Calculated properties

At the ωB97M-V//r2SCAN+rVV10 level, the reaction Mn* + Cl* + Hhfac(g) → Mn(hfac)* + HCl(g) at a top Mn atom (originally bonded to 5 Cl) on (10-14) facet of MnCl2 (1.58 nm² cell) (remark: not checked against measurements) shows a reaction energy of the ligand's uptake of 0.25 eV. According to optB88-vdW//rev-vdW-DF2, the reaction SiH2* → SiH* + H* on Mo(111) (remark: the same calculation in rev-vdW-DF2 missed its lab check) has an activation barrier from the adsorbed reactant of 0.12 eV.